Calculated properties

formula  space group  case  theory  remark  result
reaction Ni(CH3CH(CH2)CH3)(tmeda)Cl* + H* → Ni(tmeda)Cl* + CH3CH(CH3)CH3* on Al-terminated NiAl(100)  -  tmeda: tetramethylethylenediamine  r2SCAN+rVV10//rev-vdW-DF2  the same calculation in rev-vdW-DF2 missed its lab check; a lower path, on which other bonds change too, may exist; the barrier may be far too high, as the path may not begin at the reactant's lowest pose; only an estimate, as no saddle converged  E$_a$ relative to separately adsorbed reactants 1.08 eV
the reaction MoI4* + Si* → MoI3* + SiI* on Mo/Si-terminated tetragonal MoSi2(110)  -  -  harmonic transition-state theory on optB88-vdW//rev-vdW-DF2  the same calculation in rev-vdW-DF2 missed its lab check on barriers  log10 of the forward rate constant in s⁻¹ at 200 °C, per site at unit coverages 0.3; log10 of the forward rate constant in s⁻¹ at 300 °C, per site at unit coverages 2.5; log10 of the forward rate constant in s⁻¹ at 400 °C, per site at unit coverages 4.1; log10 k$_b$ (s⁻¹ per site, unit coverages) at 300 °C 7.7
amorphous gallium zinc oxide with an atomic Ga:Zn ratio of 1:5  -  Zn atom (neighbours O at 1.87, 1.91, 1.95 and 2.31 Å; nearest metal Zn at 2.59 Å; 4.52 Å from the defect) at an O vacancy holding one H (charge 0; as H on metal; the missing O was bonded to 5 Zn; nearest metals Zn at 2.0 Å, Zn at 2.2 Å, Zn at 2.2 Å, Zn at 2.4 Å and Zn at 2.5 Å)  LAK on r2SCAN geometries  a learned potential made the glass; it may ionize in a larger cell; this form is never the stable one in HSE06  l = 0 component of the spin population in the atom's PAW augmentation sphere 0.004 electrons; p-electron spin moment of the atom within its PAW sphere 0.003 electrons; local d spin magnetization in the PAW sphere 0.001 electrons
(0001) face of beta-Si$_3$N$_4$ carrying 6.0 OH and 6.0 NH groups per square nanometer  -  etch step (*N)2(*NH)Si(OH) + HF(g) + NH3(g) → (*N)2(*NH)SiF + H2O(g) + NH3(g) (HF replacing OH, with NH3 as the proton's relay), 1.50 nm² supercell  transition-state theory on r2SCAN+rVV10  this method missed its lab check on barriers; a higher saddle may lie on the way; a lower path may exist; a proton is already shared or passed in the adsorbed state; the saddle covers only a later part of the step; the surface is metastable, as it has a lower form  log10 of the rate constant in s⁻¹ for reaction from the adsorbed state at 25 °C -12.5; log10 of the rate constant in s⁻¹ for reaction from the adsorbed state at 250 °C -1.7; log10 of the rate constant in s⁻¹ for reaction from the adsorbed state at 600 °C 4.2
bare Ru(0001)  -  band of the symmetric W-F stretch of F bonded to W (one mode per cell) at the reacting site before the step WF4* → WF3* + F* (earlier: WF6 dissociates at its bond to F, then the fragment gives F to the face), 1.0 nm² cell  PBEsol  not checked against measurements  per-cell infrared absorption intensity for light polarized normal to the surface 60 km/mol
heavily calcium-doped GaAs (F-43m, 1.4×10²¹ dopant atoms/cm³ on 6.25% of the gallium sites)  -  non-SOC calculation, ordered array of neutral impurities, host at its undoped r2SCAN lattice constants  HSE06 on r2SCAN geometries  not checked against measurements  Fermi-surface spectral weight of the unfolded band 64 %; Ca contribution to the band at the Fermi level 4.7 %; percentage contribution of the replaced atom to the undoped band at the Fermi level 1.8 %
AlN(10-10), with one NH2 on each top Al and one H on each top N  -  band of the Hf-N stretch of NH bonded to Al and Hf (one mode per cell) at the reacting site after the step N-H* + N-Hf(NH2)3* → (N)2Hf(NH2)2* + NH3 (earlier: HfCl4 binds at N-H and loses Cl as HCl, then NH3 replaces the grafted group's Cl with NH2, releasing HCl (three times)), 0.9 nm² cell  PBEsol  the product may have lower forms; less sure, as it couples to atoms that were held  harmonic wavenumber 559 cm-1
a shorted capacitor of wurtzite Al0.67Sc0.33N (0001) between Mo(110) electrodes  -  8 cation planes thick, ordered alloy with zigzag chains of the rarer cation, bcc Mo strained to fit the film, single domain, with 1/3 F added for each outermost cation at its top interface, polarized away from the top interface, at the interface that the polarization points toward  r2SCAN+rVV10  not checked against measurements; an interface reacted  N$_{contacts}$/A for Sc(film)–Mo(electrode) 15.7 per nm²; minimum distance between Sc in the film and Mo in the electrode 2.77 angstrom; mean interfacial bond length between film Sc and electrode Mo 3.43 angstrom
amorphous In-Ga oxide (In:Ga = 1:5)  -  In atom (bonded to 5 O; 3.10 Å from the defect) at interstitial H (charge -1; as H on metal; nearest metals Ga at 1.6 Å, In at 2.3 Å, Ga at 3.0 Å, In at 3.1 Å and Ga at 3.2 Å)  HSE06 on r2SCAN geometries  such values missed their lab check, which had only other elements; a learned potential made the glass; usually not the lowest form at this charge  ¹¹⁵In quadrupolar coupling constant C_Q -178 MHz
aqueous cleavage of the Si-Si bond of SiH(OSiH3)(SiH3)-SiH3 (a cluster model of silicon's native oxide) by HF2⁻ with NH4⁺  -  3 extra explicit H2O, [preassociated etchant] = 1 M, associative mechanism  r2SCAN-D4/SMD//B3LYP-D4  this method missed its lab check  free energy of the product complex with respect to the isolated reactants at 25 °C -84.6 kJ/mol
initially bare hexagonal La2O3(0001), after replacing 1.7 O per nm² by 2 F each  -  reaction O(surface) + 2 HF(g) → 2 F(surface) + H2O(g), 1.20 nm² cell  r2SCAN+rVV10  not checked against measurements  avg. reaction energy, zero to current coverage -2.67 eV; mean reaction energy between 0.8 nm⁻² and this coverage -2.88 eV
cubic indium phosphide  F$\bar{4}$3m, cubic  Si replacing In adjacent to a vacant In site, charge -1, C1 symmetry, local vibrational mode: the 6th highest of 7, in a phonon gap  r2SCAN  -  angle between ⟨111⟩ and the displacement of the defect Si atom 16 °